electron-impact dissociative attachment of WCl$_{3}$Br gas forming WCl$_{2}$Br and Cl⁻ by r²SCAN-D4//ωB97X-D3(BJ) (remark: not checked against measurements) -> thermochemical onset at 0 K 0.47 eV
gas-phase dissociative electron attachment e⁻ + GaMe2(NMe2) → GaMe2⁻ + NMe2 by ωB97M-V//ωB97X-D3(BJ) (remark: not checked against measurements) -> thermochemical onset at 0 K 2.42 eV
gas-phase dissociative ionization e⁻ + MoCl3(NCMe) → MoCl3 + MeCN⁺ + 2 e⁻, NCMe: acetonitrile by r²SCAN-D4//ωB97X-D3(BJ) (remark: not checked against measurements) -> thermochemical onset at 0 K 12.53 eV
gas-phase dissociative electron attachment e⁻ + BCl(NMe2) → BCl⁻ + NMe2 by B2GP-PLYP-D3(BJ)//ωB97X-D3(BJ) (remark: not checked against measurements) -> thermochemical onset at 0 K 3.85 eV
the gas-phase ion-pair formation e⁻ + SiF2(NHtBu) → SiF(NHtBu)⁺ + F⁻ + e⁻ by B2GP-PLYP-D3(BJ)//ωB97X-D3(BJ) (remark: not checked against measurements) -> thermochemical onset at 0 K 9.78 eV
gas-phase dissociative ionization e⁻ + Ru(allyl)Br(CO) → Ru(allyl)Br + CO⁺ + 2 e⁻ by ωB97M-V//ωB97X-D3(BJ) (remark: not checked against measurements) -> thermochemical onset at 0 K 15.99 eV
gas-phase negative ion formation via e⁻ + H$_{2}$S → SH⁻ + H by r²SCAN-D4//ωB97X-D3(BJ) (remark: not checked against measurements) -> thermochemical onset at 0 K 1.56 eV
dissociative electron attachment to gas-phase YBr$_{2}$(NH$_{2}$) producing YBr$_{2}$⁻ and NH$_{2}$ by B2GP-PLYP-D3(BJ)//ωB97X-D3(BJ) (remark: not checked against measurements) -> thermochemical onset at 0 K 2.63 eV
the gas-phase ion-pair formation e⁻ + HfCl(NH2)3 → Hf(NH2)3⁺ + Cl⁻ + e⁻ by r²SCAN-D4//ωB97X-D3(BJ) (remark: not checked against measurements) -> thermochemical onset at 0 K 7.73 eV
F⁻ formation from gaseous CoF$_{2}$(NH$_{2}$) by electron-induced ion-pair dissociation, leaving CoF(NH$_{2}$)⁺ by CCSD(T)//ωB97X-D3(BJ) (remark: not checked against measurements; a ground state's spin is unsure) -> thermochemical onset at 0 K 9.52 eV
gas-phase electron-impact dissociative ionization e + TeOBr$_{2}$ → TeBr$_{2}$⁺ + O + 2e by CCSD(T)//ωB97X-D3(BJ) (remark: not checked against measurements) -> thermochemical onset at 0 K 12.20 eV
gas-phase ion-pair formation e⁻ + GeH3Ph → GeH3⁻ + Ph⁺ + e⁻ by CCSD(T)//ωB97X-D3(BJ) (remark: not checked against measurements) -> thermochemical onset at 0 K 10.40 eV